Simulation summary

RPBE ΔSCF on r²SCAN+rVV10 geometries gives a surface Au atom (bonded to 9 Au, and to Cl of the adsorbate; level with the adsorbate-free surface's top heavy atom; one of 3 alike) beside the adsorbed product of the step SiH2Cl2 → SiH2Cl* + Cl* on pristine Au(111) (0.86 nm⁻² coverage) (remark: its lab check passed, but had no case like this; the real surface's full reconstruction is left out; the product may have lower forms) a core-level Au 4f7/2 binding energy (from the Fermi level, calibrated to one measured line) of 83.55 eV and a core-level Au 4f7/2 binding-energy shift (relative to the substrate's own line) of -0.39 eV.